Simulation summary

- LaBiO$_{4}$ (#15): PBEsol volume per atom 14.7 Å³/atom
- RhRu6 (R-3m): PET-OMAD-S (machine-learned potential) lowest ω$_{opt}$(Γ) (< 0 if imaginary) 78.32 1/cm
- CdCN$_{2}$ (#194): HSE06 calculated band-gap energy 3.39 eV
- chalcopyrite ZnSnP2 (I-42d), +3% biaxial strain in the (110) plane: PET-OMAD-S (machine-learned potential) volume per atom 23.2 Å³/atom